Calculations on a P4mm KNbO₃(001) slab between two SrO-terminated SrIrO₃(001) electrodes held at the same potential (17 cation planes thick, ending in NbO2, cubic perovskite SrIrO3 strained to fit the film, abrupt single-domain model, at the interface that the polarization points toward) with r2SCAN+rVV10 (remark: not checked against measurements) yield an area-normalised count of contacts from film niobium to electrode oxygen of 6.3 per nm², a min. contact length (film Nb to electrode O) of 1.91 angstrom, a mean contact distance between the film's niobium and the electrode's oxygen atoms of 1.91 angstrom, an area-normalised count of contacts from film oxygen to electrode strontium of 25.4 per nm², a min. contact length (film O to electrode Sr) of 2.91 angstrom and a mean contact distance between the film's oxygen and the electrode's strontium atoms of 2.91 angstrom.
With r2SCAN+rVV10, we obtain for a shorted capacitor of tetragonal (P4mm) KNbO3 (001) between LaO-ended LaNiO3(001) electrodes (17 cation planes thick, ending in NbO2, cubic perovskite LaNiO3 strained to fit the film, abrupt single-domain model, at the interface that the polarization points away from) (remark: not checked against measurements) an area-normalised count of contacts from film niobium to electrode oxygen of 6.3 per nm², a min. contact length (film Nb to electrode O) of 2.01 angstrom, a mean contact distance between the film's niobium and the electrode's oxygen atoms of 2.01 angstrom, an area-normalised count of contacts from film oxygen to electrode lanthanum of 25.4 per nm², a min. contact length (film O to electrode La) of 2.87 angstrom and a mean contact distance between the film's oxygen and the electrode's lanthanum atoms of 2.87 angstrom.